CdPbS₂Se₂Sn₂ [#12] by DFT-PBEsol (remark: doubtful: the cell and its end members may not have kept one structure) → E_mix (ref. PbCdSn₂Se₄ and PbCdSn₂S₄, both C2/m) 3.039 meV/atom